r²SCAN gives nickel on the hafnium site in monoclinic hafnium dioxide (space group P2_1/c) (overall spin moment 1 μB when the defect charge is -1, 2 μB when it is -2) (remark: the spin is unsure; the host also self-traps holes; from an extrapolated curve; such barriers missed their lab check, and real ones can be far lower) a classical barrier for hole capture at charge state -2 (configuration-coordinate diagram) of 0.03 eV.